Calculated properties

formula  method  shortest distance to an Au atom at the transition state of the lowest-barrier hop [angstrom]  height above the topmost atom of the clean surface at the saddle point of the lowest-barrier hop [angstrom]  Bader charge at the transition state of the lowest-barrier hop [e]  magnitude of the adatom's Hirshfeld magnetic moment (spin only) at the easiest hop's transition state [μB]
a single Mo adatom on Au(111) under 1.5% of biaxial tension  r2SCAN+rVV10  2.66  1.96  0.70  4.13